crystal, symmetry, theory, density [g/cm³], energy above competing phases [meV/atom], cohesive energy [eV/atom], states at Fermi level [per eV per atom]
Fe3VZrSc, No. 186, r2SCAN meta-GGA, 6.44, 25, 4.87, 0.58